Computed values

Within MACE-MPA-0 (machine-learned potential), a 2D sheet of Sn₂GeTe₄Se₂ is found to have a formation enthalpy of -0.13 eV atom⁻¹.
A 2D sheet of monoclinic Ge₄SSeTe₂ (Pm, monoclinic) (1L) was studied in PET-OMat-S (machine-learned potential) (remark: doubtful: it includes the strain energy of another functional's geometry), where its formation enthalpy equals -0.13 eV atom⁻¹.